{"compound": "H-terminated Si(100)-(2×1) (one H per dimer atom)", "system": "etch step (*Si)SiBr3 → *SiBr + SiBr2(g) (SiBr2 leaving; once the site has reacted with 2 HBr), 1.18 nm² cell", "method": "HSE06-D3(BJ)//r2SCAN+rVV10 with a CCSD(T) cluster correction", "remark": "r2SCAN+rVV10 missed its lab check on barriers; may include the relief of strain in an etched pit; the saddle may be that of another motion", "reverse barrier (from the adsorbed products) [eV]": 0.15}